First-principles data

At the r²SCAN+rVV10 level, C24H46Cl2P2Pd (space group P-1) shows an electron m* at 11° relative to [11̄0] of 13 m_0.
According to r²SCAN+U, SrCoTaO₅ (space group C2/c, No. 15) has an electron m* at 13° relative to [101̄] of 9.2 m_0 and an electron m* at 6° relative to [101] of 16 m_0.
At the r²SCAN level, Ba₂₀PtRu₁₁O₄₈ (space group Pm, No. 6) shows an effective electron mass in the b direction of 5.1 m_0.
At the r²SCAN level, CoGeTe (space group Pbca, No. 61) shows an electron effective mass along the a axis of 0.43 m_0, an effective electron mass in the b direction of 0.95 m_0 and a me* along c of 2.6 m_0.